rhombohedral In2Ga2AsSb3 [R3m] | DFT (PBEsol) | density of states N(E) averaged over approximately E_F ± 0.2 eV 0.075 states/eV per atom
AlGa3N2As2 [P3m1] | DFT (PBEsol) | density of states N(E) averaged over approximately E_F ± 0.2 eV 0.103 states/eV per atom
PtAsTe [Pmn21] | HISS | density of states N(E) averaged over approximately E_F ± 0.2 eV 0.420 states/eV per atom
cubic SnCuAgTi [F-43m] | SCAN | density of states N(E) averaged over approximately E_F ± 0.2 eV 0.643 states/eV per atom | average electron speed at the Fermi level 3.172 10⁵ m/s